Computed values

MACE-MPA-0 (machine-learned potential) gives the neutral V<sub>Sn</sub> defect (site 1 of 2) in CrSn<sub>4</sub>Se<sub>8</sub> (space group R-3m) (26-atom supercell, referenced to the pure elements) a defect formation enthalpy ΔH<sub>f</sub> of 0.33 eV.

LDA predicts that a neutral Sc interstitial in Y2Sc2GaN5 (space group R-3m) (30-atom cell, from the pure elements) (remark: doubtful: it includes the strain energy of another functional's geometry) has a defect formation enthalpy ΔH<sub>f</sub> of -0.45 eV.

AM05 predicts that the neutral O<sub>i</sub> defect in Mg<sub>4</sub>AuSn (space group R-3m) (24-atom supercell, referenced to the pure elements) (remark: doubtful: it includes the strain energy of another functional's geometry) has a defect formation enthalpy ΔH<sub>f</sub> of -2.67 eV.

PBEsol gives the neutral V<sub>Ge</sub> defect (site 4 of 8) in Ge<sub>2</sub>Si (space group Cm) (supercell of 72 atoms, under germanium-rich conditions) (remark: doubtful) a defect formation enthalpy ΔH<sub>f</sub> of 2.29 eV.

r2SCAN predicts that a neutral Si-on-Hf antisite in HfCoSi (space group Pnma) (24-atom cell, from the pure elements) has a defect formation enthalpy ΔH<sub>f</sub> of 3.39 eV.

vdW-DF-cx gives a neutral Cr-on-Al antisite in ZnCrAlS4 (space group Imma) (28-atom cell, from the pure elements) (remark: doubtful: it includes the strain energy of another functional's geometry) a defect formation enthalpy ΔH<sub>f</sub> of 1.10 eV.

HSE06 gives a neutral Ga vacancy (site 4 of 4) in Ga2Al2N3As (space group Cm) (32-atom cell, from the pure elements) (remark: doubtful: it includes the strain energy of another functional's geometry) a defect formation enthalpy ΔH<sub>f</sub> of -0.11 eV.

r2SCAN+SOC gives the neutral V<sub>Ag</sub> defect (site 3 of 5) in PdAu<sub>3</sub>Ag<sub>5</sub>Sn<sub>3</sub> (space group P3m1) (48-atom supercell, referenced to the pure elements) (remark: doubtful: it includes the strain energy of another functional's geometry) a defect formation enthalpy ΔH<sub>f</sub> of 1.14 eV.

r2SCAN+D3(BJ) predicts that a neutral P vacancy (site 2 of 2) in In6NP2As3 (space group P1) (24-atom cell, from the pure elements) has a defect formation enthalpy ΔH<sub>f</sub> of 2.44 eV.

r2SCAN+D3(BJ) predicts that the neutral V<sub>Zn</sub> defect (site 1 of 2) in CdSnZn<sub>2</sub>O<sub>4</sub> (space group Pm) (32-atom supercell, referenced to the pure elements) (remark: doubtful: a label or description may not fit the structure that was computed) has a defect formation enthalpy ΔH<sub>f</sub> of 3.91 eV.

PBEsol predicts that a neutral Nb vacancy (site 2 of 2) in TaNb2VN4 (space group P3m1) (32-atom cell, from the pure elements) has a defect formation enthalpy ΔH<sub>f</sub> of 3.95 eV.

r2SCAN gives the neutral V<sub>Ti</sub> defect (site 2 of 2) in HfNbTi<sub>2</sub>O<sub>8</sub> (space group Pmm2) (24-atom supercell, referenced to the pure elements) a defect formation enthalpy ΔH<sub>f</sub> of 9.95 eV.

PBEsol gives the neutral Sb<sub>Sn</sub> defect in MnSn<sub>2</sub>SbO<sub>8</sub> (space group Cmmm) (24-atom supercell, referenced to the pure elements) a defect formation enthalpy ΔH<sub>f</sub> of 1.23 eV.

r2SCAN gives the neutral V<sub>O</sub> defect (site 2 of 3) in Sr<sub>3</sub>La<sub>4</sub>O<sub>9</sub> (space group R3) (32-atom supercell, referenced to the pure elements) a defect formation enthalpy ΔH<sub>f</sub> of 6.18 eV.

WC predicts that the neutral V<sub>Te</sub> defect (site 4 of 5) in ordered ZnSe<sub>0.125</sub>Te<sub>0.875</sub> (space group Cm) (32-atom supercell, referenced to the pure elements) (remark: doubtful: it includes the strain energy of another functional's geometry) has a defect formation enthalpy ΔH<sub>f</sub> of 3.11 eV.

WC predicts that the neutral V<sub>Te</sub> defect (site 2 of 2) in ScAgTe<sub>2</sub> (space group P2/m) (32-atom supercell, referenced to the pure elements) (remark: doubtful: it includes the strain energy of another functional's geometry) has a defect formation enthalpy ΔH<sub>f</sub> of 1.65 eV.

HSE06 gives the neutral P<sub>Cu</sub> defect in Sr<sub>2</sub>CoCuP<sub>2</sub> (space group P-6m2) (24-atom supercell, referenced to the pure elements) (remark: doubtful: it includes the strain energy of another functional's geometry) a defect formation enthalpy ΔH<sub>f</sub> of -0.24 eV.

HSE06 gives the neutral V<sub>Au</sub> defect in Ca<sub>2</sub>PdAu (space group P4/mmm) (32-atom supercell, referenced to the pure elements) (remark: doubtful: it includes the strain energy of another functional's geometry) a defect formation enthalpy ΔH<sub>f</sub> of 1.22 eV.

PBEsol gives the neutral V<sub>C</sub> defect (next to 6 Ta) in Ta<sub>2</sub>NbCN<sub>2</sub> (space group Cm) (36-atom supercell, referenced to the pure elements) a defect formation enthalpy ΔH<sub>f</sub> of 2.00 eV.

HSE06 predicts that a neutral Se vacancy (site 2 of 2) in Cd7S4Se2Te (space group R3m) (42-atom cell, from the pure elements) has a defect formation enthalpy ΔH<sub>f</sub> of 3.10 eV.

SCAN+rVV10 gives the neutral Zr<sub>Mg</sub> defect in Mg<sub>3</sub>Hf<sub>3</sub>Zr (space group P6<sub>3</sub>/m) (28-atom supercell, referenced to the pure elements) (remark: doubtful: it includes the strain energy of another functional's geometry) a defect formation enthalpy ΔH<sub>f</sub> of -0.17 eV.

r2SCAN gives the neutral V<sub>O</sub> defect (3-fold site) in ScBiRu<sub>2</sub>O<sub>6</sub> (space group R3) (30-atom supercell, referenced to the pure elements) a defect formation enthalpy ΔH<sub>f</sub> of 3.89 eV.

PET-OMat-S (machine-learned potential) gives the neutral V<sub>Ga</sub> defect (next to 4 P) in Ga<sub>2</sub>NP (space group P-4m2) (32-atom supercell, referenced to the pure elements) a defect formation enthalpy ΔH<sub>f</sub> of 3.02 eV.

r2SCAN predicts that the neutral Sr<sub>i</sub> defect in strontium orthogermanate (space group I4/mmm) (35-atom supercell, referenced to the pure elements) has a defect formation enthalpy ΔH<sub>f</sub> of 5.81 eV.